When trigonal ordered Mg0.25Hg0.75S0.625Se0.375 [P3m1, #156] is calculated with DFT-r2SCAN (remark: doubtful: the gap is so narrow that the bands may be crossed or inverted), the calculated smallest valence-to-conduction band gap at the same k-point is 0.027 eV.
We ran rev-vdW-DF2 on HfSnSe2Te2 [P3m1] (at 1.5 GPa) and found that its volume per atom is 27.0 A^3/atom.
When ZrRuCoGa [F-43m] is calculated with r²SCAN-L, the formation energy per atom is -0.50 eV/atom.
We ran DFT-r2SCAN on monoclinic NiPtBi3 intermetallic [P2_1/m, #11] (-0.75% uniaxial deformation along [001]) and found that its volume per atom is 23.5 A^3/atom.
When trigonal Zr3TaSe8 (zirconium tantalum selenide) [P-3m1, #164] is calculated with DFT (LDA), the D(E) averaged from about 0.4 eV below to about 0.4 eV above EF is 0.300 states/eV per atom.
We ran DFT-r2SCAN on hexagonal LiInC (lithium indium carbide) [P6_3/mmc, #194] and found that its volume per atom is 15.2 A^3/atom.
We ran DFT-r2SCAN on cubic ScHfIrCo intermetallic [F-43m, #216] ((110) in-plane biaxial strain of +2%, no out-of-plane cell relaxation) and found that its total magnetic moment per atom is 0.26 Bohr magnetons per atom.
When monoclinic ordered BaN3Br0.5Cl0.5 [Pm, #6] is calculated with DFT-r2SCAN, the formation energy per atom is -1.06 eV/atom.
We ran DFT-r2SCAN on UBi2O6 [P-3m1] and found that its lowest zone-centre optic mode frequency (negative when imaginary) is 52.40 cm⁻¹, its average high-frequency dielectric constant is 7.255 and its n∞ (orientational average) is 2.693.
When AgOF [C2/m] is calculated with DFT (LDA), the D(E) averaged from about 0.2 eV below to about 0.2 eV above EF is 0.750 states/eV per atom.
When monoclinic BiYO2Te [P2_1/m, #11] is calculated with MACE-MPA-0 (machine-learned potential), the volume per atom is 21.7 A^3/atom.
We ran DFT-r2SCAN on triclinic C16H10ZnN4O2 [P-1, #2] and found that its mh* (harmonic average over directions) is 2.699 m_e.
Experimentally, Cu (fcc, Fm-3m) has a shear modulus of 45 GPa, a Young's modulus of 125 GPa and a Poisson's ratio of 0.35 (293 K). When hcp Cu is calculated with DFT-r2SCAN, the D(E) averaged from about 0.2 eV below to about 0.2 eV above EF is 0.309 states/eV per atom, the average Fermi velocity is 10.08 10⁵ m/s, the Hill shear modulus is 56.71 GPa, the Young's modulus E in the Hill approximation is 152.3 GPa, the E − E_fcc is 8.01 meV atom⁻¹ and the polycrystalline Poisson's ratio ν (Hill average) is 0.343.
We ran SevenNet-0 (machine-learned potential) on orthorhombic Ba4CuPdSi6 (barium copper palladium silicide) [Fmm2, #42] and found that its formation energy per atom is -0.56 eV/atom.
We ran DFT-PBEsol on a sheet of GeSb2Te4 (uniaxial strain of +1% parallel to the shortest primitive vector) (remark: doubtful) and found that its valence band maximum below the vacuum level is 5.06 eV.
We ran SCAN on PtAgCuAl [Pmmm] (+1.6% biaxial strain in the (001) plane, other dimensions held) and found that its D(E) averaged from about 0.2 eV below to about 0.2 eV above EF is 0.343 states/eV per atom and its average Fermi velocity is 7.714 10⁵ m/s.